HfAgRbF6 [No. 149] by PET-MAD-S 1.6 (machine-learned potential) => lowest zone-center optical phonon frequency (negative if imaginary) 26.90 cm⁻¹
SnCd7 [No. 225] by GGA-PBEsol => lowest zone-center optical phonon frequency (negative if imaginary) 39.74 cm⁻¹
Y4S [No. 166] by MACE-MPA-0 (machine-learned potential) => lowest zone-center optical phonon frequency (negative if imaginary) 43.58 cm⁻¹
ordered Ga0.5Al0.5As0.5Sb0.5 [No. 160] by r²SCAN => lowest zone-center optical phonon frequency (negative if imaginary) 42.82 cm⁻¹
AgAlS2 (silver aluminum disulfide) [No. 84], on the lattice of AgAlSe2 by r²SCAN => lowest zone-center optical phonon frequency (negative if imaginary) 44.65 cm⁻¹
Al3RuHf2 [No. 166] by PET-OMAD-S (machine-learned potential) => lowest zone-center optical phonon frequency (negative if imaginary) 57.70 cm⁻¹
SnIn [No. 123], +2% uniaxial strain along [100] by optB88-vdW (remark: doubtful: the k-mesh, or the interpolation on it, may be too coarse) => lowest zone-center optical phonon frequency (negative if imaginary) 22.14 cm⁻¹
zinc-blende ZnO, +2.4% uniaxial strain along [001] by r²SCAN => lowest zone-center optical phonon frequency (negative if imaginary) 381.3 cm⁻¹
CdCN2 (cadmium carbodiimide) [No. 166], -1% biaxial strain in the (0001) plane by r²SCAN => lowest zone-center optical phonon frequency (negative if imaginary) 199.3 cm⁻¹, average electronic part of the relative permittivity 4.158, mean long-wavelength refractive index 2.039, signed birefringence (n_ε − n_ω) 0.656
Al2IrRu3Ti2 [No. 123] by PET-OMAD-S (machine-learned potential) => lowest zone-center optical phonon frequency (negative if imaginary) 79.34 cm⁻¹
PtMn2Ge [No. 123], -1.2% uniaxial strain along [100] by GGA-PBEsol => lowest zone-center optical phonon frequency (negative if imaginary) 132.0 cm⁻¹
CdFr2H4 [No. 139] by GGA-PBEsol (remark: doubtful: two programs disagree under PBEsol) => lowest zone-center optical phonon frequency (negative if imaginary) -58.87 cm⁻¹
YAu2Ge2 [I4/mmm], at 6 GPa by GGA-PBEsol => lowest zone-center optical phonon frequency (negative if imaginary) 37.11 cm⁻¹
NiGe [P213] by HSE => lowest zone-center optical phonon frequency (negative if imaginary) 79.02 cm⁻¹
Pt5Ta [No. 65], at 8 GPa by r²SCAN => lowest zone-center optical phonon frequency (negative if imaginary) 99.66 cm⁻¹
GaCu2Mg [No. 123], +1.2% shear strain between [100] and [001] by HISS => lowest zone-center optical phonon frequency (negative if imaginary) 83.71 cm⁻¹